Computed values

| crystal | symmetry | theory | result | lab value |
|---|---|---|---|---|
| triclinic C$_{20}$H$_{22}$Cl$_{2}$CuN$_{2}$O$_{2}$ | P$\bar{1}$, No. 2 | r2SCAN+rVV10 | volume magnetization μ$_{0M}$ 0.026 T | - |
| tetragonal Sr$_{2}$MnCrO$_{6}$ | P4/mmm, No. 123 | r2SCAN+U | volume magnetization μ$_{0M}$ 0.11 T; spin polarization at the Fermi level -100 % | - |
| cubic NpMn$_{2}$ | Fd$\bar{3}$m, No. 227 | r2SCAN meta-GGA | volume magnetization μ$_{0M}$ 0.42 T; spin polarization at the Fermi level -67 % | saturation moment per atom 0.13 μB (cubic Laves phase (MgCu2 type), magnetization) |
| tetragonal Fe$_{4}$Co$_{3}$Ir | P4/mmm, No. 123 | r2SCAN meta-GGA | volume magnetization μ$_{0M}$ 2.28 T; spin polarization at the Fermi level -43 % | - |
| tetragonal La$_{5}$RuAg$_{4}$ | P4/mmm, No. 123 | r2SCAN meta-GGA | volume magnetization μ$_{0M}$ 0.017 T; spin polarization at the Fermi level -3 % | - |
| MoCrIr6 | P4/mmm | r2SCAN meta-GGA | volume magnetization μ$_{0M}$ 0.23 T; spin polarization at the Fermi level 43 % | - |
| tetragonal RhNpO$_{4}$ | I4$_{1}$md, No. 109 | r2SCAN+U | volume magnetization μ$_{0M}$ 0.30 T | - |
| tetragonal Sr$_{2}$Rh$_{4}$GeBi$_{3}$ | P$\bar{4}$m2, No. 115 | r2SCAN meta-GGA | volume magnetization μ$_{0M}$ 0.024 T; spin polarization at the Fermi level 11 % | - |
| Tl2HgNp3O12 | C2/m | r2SCAN meta-GGA | volume magnetization μ$_{0M}$ 0.036 T | - |
| Pu3SnH | Pm-3m | r2SCAN meta-GGA | volume magnetization μ$_{0M}$ 1.93 T; spin polarization at the Fermi level 93 % | - |
| tetragonal CrPd$_{14}$Ga | P4/mmm, No. 123 | r2SCAN meta-GGA | volume magnetization μ$_{0M}$ 0.14 T; spin polarization at the Fermi level 29 % | - |
| tetragonal AgCuAsS$_{4}$ | I$\bar{4}$, No. 82 | r2SCAN meta-GGA | volume magnetization μ$_{0M}$ 0.064 T; spin polarization at the Fermi level -35 % | - |
| trigonal BaHgPaCl$_{6}$ | P$\bar{3}$1c, No. 163 | r2SCAN+rVV10 | volume magnetization μ$_{0M}$ 0.035 T | - |
| rhombohedral RbCeBe$_{2}$Cl$_{8}$ | R$\bar{3}$, No. 148 | r2SCAN+U | volume magnetization μ$_{0M}$ 0.037 T | - |
| orthorhombic Mn$_{4}$BiSb$_{3}$ | Pmm2, No. 25 | r2SCAN meta-GGA | volume magnetization μ$_{0M}$ 0.99 T; spin polarization at the Fermi level 5 % | - |
| trigonal CoPtSbO$_{6}$ | P$\bar{3}$1c, No. 163 | r2SCAN+U | volume magnetization μ$_{0M}$ 0.46 T; spin polarization at the Fermi level -90 % | - |
| tetragonal TiCo$_{8}$ | I4/mmm, No. 139 | r2SCAN meta-GGA | volume magnetization μ$_{0M}$ 1.43 T; spin polarization at the Fermi level -69 % | - |
| cubic CePu$_{2}$O$_{4}$ | Fd$\bar{3}$m, No. 227 | r2SCAN+U | volume magnetization μ$_{0M}$ 1.12 T; spin polarization at the Fermi level 96 % | - |
| monoclinic Ag$_{2}$CrV$_{2}$Te$_{6}$ | C2/m, No. 12 | r2SCAN+rVV10 | volume magnetization μ$_{0M}$ 0.27 T; spin polarization at the Fermi level 57 % | - |
| monoclinic La$_{2}$BiNiO$_{6}$ | P2$_{1}$/c, No. 14 | r2SCAN+U | volume magnetization μ$_{0M}$ 0.086 T; spin polarization at the Fermi level -29 % | - |
| triclinic Ni$_{2}$PdPt$_{5}$ | P1, No. 1 | r2SCAN meta-GGA | volume magnetization μ$_{0M}$ 0.40 T; spin polarization at the Fermi level -37 % | - |
| monoclinic Eu$_{2}$OCl$_{3}$ | C2/m, No. 12 | r2SCAN meta-GGA | volume magnetization μ$_{0M}$ 1.03 T; spin polarization at the Fermi level 100 % | - |
| trigonal K$_{3}$Mg$_{2}$MnF$_{9}$ | P$\bar{3}$m1, No. 164 | r2SCAN+U | volume magnetization μ$_{0M}$ 0.29 T | - |
| AlPuF6 | Fm-3m | r2SCAN+U | volume magnetization μ$_{0M}$ 0.42 T | - |
| Ni2GaGeO6 | R3 | r2SCAN+U | volume magnetization μ$_{0M}$ 0.37 T | - |
| triclinic Cu$_{2}$CrTi$_{3}$(PO$_{4}$)$_{6}$ | P1, No. 1 | r2SCAN+U | volume magnetization μ$_{0M}$ 0.053 T; spin polarization at the Fermi level 100 % | - |
| rhombohedral CaMn$_{2}$SnO$_{6}$ | R3, No. 146 | r2SCAN+U | volume magnetization μ$_{0M}$ 0.80 T | - |
| tetragonal Mn$_{7}$GeN$_{2}$ | P4/mmm, No. 123 | r2SCAN meta-GGA | volume magnetization μ$_{0M}$ 0.24 T; spin polarization at the Fermi level -18 % | - |
| tetragonal Sc$_{12}$ZnIn$_{3}$ | P4/mmm, No. 123 | r2SCAN meta-GGA | volume magnetization μ$_{0M}$ 0.22 T; spin polarization at the Fermi level 74 % | - |
| trigonal KAm$_{2}$Br$_{6}$ | P$\bar{3}$1m, No. 162 | r2SCAN+rVV10 | volume magnetization μ$_{0M}$ 0.45 T; spin polarization at the Fermi level 100 % | - |
| monoclinic SrAg$_{2}$CuF$_{6}$ | P2$_{1}$/c, No. 14 | r2SCAN+U | volume magnetization μ$_{0M}$ 0.079 T | - |
| Cs2NiBr5 | I4mm | r2SCAN+U+rVV10 | volume magnetization μ$_{0M}$ 0.041 T | - |